First-principles data

[transition-state theory on r2SCAN+rVV10 with PBEsol's prefactor] a single Bi adatom at a B step (with a triangular microfacet) of Rh(111) (remark: this method missed its lab check on barriers; the slab's magnetism may be an artefact): terrace diffusion hop rate per path at 25 °C = 5.7e+08 s⁻¹, terrace diffusion hop rate per path at 100 °C = 2.7e+09 s⁻¹, terrace diffusion hop rate per path at 250 °C = 1.6e+10 s⁻¹, terrace diffusion hop rate per path at 400 °C = 4.3e+10 s⁻¹
[binary-encounter-Bethe (BEB) theory on G0W0 levels//ωB97X-D3(BJ)] gaseous Y(MeCp)3, name: tris(methylcyclopentadienyl)yttrium (remark: not checked against measurements): σ_ion (total, electron impact, 50 eV) = 49.1 Å², σ_ion (total, electron impact, 70 eV) = 51.1 Å², σ_ion (total, electron impact, 100 eV) = 49.1 Å², σ_ion (total, electron impact, 200 eV) = 38.3 Å², σ_ion (total, electron impact, 500 eV) = 22.2 Å², σ_ion (total, electron impact, 1000 eV) = 13.4 Å²
[r2SCAN+rVV10] SF6 adsorbed on bare In0.5Ga0.5As(110), coverage 0.69 per nm², intact (remark: this method missed its lab check; the alloy is an ordered stand-in; at best metastable, as a reacted form is lower in r2SCAN+rVV10): binding energy to the surface (negative if bound) = -0.30 eV
[HSE06-D3(BJ)//r2SCAN+rVV10] β-Si3N4(0001) surface with 6.0 F atoms and 6.0 NH groups per nm², etch step (*N)SiF3 + HCl(g) → *NH + SiClF3(g) (HCl breaking the last Si-N back bond; once the site has reacted with 2 HF), 1.50 nm² surface cell (remark: one edge is a state of the slab's back): computed pre-reaction bandgap of the thin slab with surface states = 4.99 eV, E_HOMO (slab, before reaction, vs. vacuum) = -7.04 eV, pre-reaction lowest unoccupied energy level of the slab with respect to vacuum = -2.06 eV, computed electronic gap of the thin product slab (surface states included, no gas-phase products present) = 5.03 eV, vacuum-aligned highest occupied level of the product slab, free of gaseous products = -6.73 eV, slab LUMO energy vs. vacuum after reaction, with any gas-phase product removed = -1.70 eV
[RPBE] diffusion of the interstitial N along the coincidence interface of RuAl(110) with O-terminated α-quartz SiO2(0001), periodic interface cell with 10:6 surface cells, 0° between the lattices, SiO2 strain 1.1% × -1% (remark: the same calculation in r2SCAN missed its lab check; an idealized interface; not relaxed in its magnetic state; the interface was relaxed in a higher electronic state): defect segregation energy with respect to bulk RuAl (negative = bound) = -1.49 eV
[HSE06 ΔSCF] SiO2 on Si(110), Si atom (bonded to 1 H at 1.51 Å, 1 O at 1.68 Å and 2 Si at 2.32 to 2.35 Å; bonded to the added H; 0.3 Å into the Si from the interface) at interstitial H (charge -1; 1.1 Å into the amorphous SiO2 from the interface) in a stack (remark: atoms' shifts narrowly missed their lab check; one small model of the interface; the frozen core made Si's shifts 12% too large in test molecules): Si 2p binding energy shift with respect to the average in the interior of defect-free silicon = 0.14 eV
[ωB97M-V/SMD//B3LYP-D4] breaking of the Si-N bond by OH⁻(aq) in SiN_x modeled as the cluster Si(NH2)3-NH2, 4 additional explicit water molecules, 1 M etchant, associative mechanism (remark: this method missed its lab check): relative electronic energy of the product complex (separated reactants set to zero) = -104.0 kJ/mol
[rev-vdW-DF2] the reaction Ru(tmm)(CO)3* → Ru(tmm)(CO)2* + CO* on Ru(10-15) precovered with 8.9 CO per nm², 1.69 nm² cell, tmm: trimethylenemethane (remark: this method missed its lab check on clean surfaces' barriers; an adsorbed state may be short-lived): activation energy (E_a) relative to the adsorbed reactant state = 0.13 eV
[r2SCAN on r2SCAN+rVV10 geometries] clean Al(111) surface, surface Al atom (bonded to 8 Al, and to Co of the adsorbate; 0.1 Å below the adsorbate-free surface's top heavy atom; one of 2 alike) beside the adsorbed product of the step CoCp2 → Co(C5H5)* + C5H5*, at a coverage of 0.91/nm² (remark: the product may have lower forms): Bader effective charge of aluminum in the ground state = 0.56 e, q_Bader(Al) with the core hole (hole charge included) = -1.39 e
[RPBE-D3//r2SCAN+rVV10] Hf(NMe2)4 adsorbed on GaN(10-10), with one OH on each top Ga and one H on each top N, associative (non-dissociative) adsorption at 1.01 nm⁻² (remark: not checked against measurements; at best metastable, as a reacted form is lower in r2SCAN+rVV10): binding energy to the surface (negative if bound) = -1.23 eV
[DFT-PBEsol] amorphous SiO2 with a surface OH density of 4.1 nm⁻², band of the Hf-N stretch of N bonded to two C and Hf (mixed with the rock of CH3 bonded to N; symmetric N-C stretch of CH3 bonded to N; the higher in wavenumber of 2 such; one mode per cell) at the reacting site before the step O-H* + O-Hf(C5H5)(NMe2)2* → (O)2Hf(C5H5)(NMe2)* + HNMe2 (earlier: HfCp(NMe2)3 binds at O-H and loses NMe2 as HNMe2), cell area 1.5 nm² (remark: not checked against measurements; one small patch, and a learned potential made the glass): IR intensity per cell with the field normal to the surface = 0.6 km/mol
[rev-vdW-DF2] SiH3Cl* → SiH2Cl* + H* over Si-terminated NbSi2(10-12) in the presence of 7.8 CH3O per nm², surface cell area 1.53 nm² (remark: this method missed its lab check on clean surfaces' barriers; the surface itself rearranges; an adsorbed state may be short-lived; it may split as it lands; the layer rearranges into a higher form than its reference, and a lower one may exist; the barrier may be far too high, as the top wasn't joined to the reactant; no saddle, as the path falls straight to the products): E_a along the proposed path (from the adsorbed reactant) = 0.81 eV